Within revPBE, CoNi2Si6 (I4/mmm) is found to have a volume of 13.3 Å³/atom.
ordered In0.25Ga0.5Al0.25Sb (Pmm2) (-2.4% equibiaxial strain in (001)) was studied in HSE06, where its theoretical smallest direct gap equals 0.833 eV.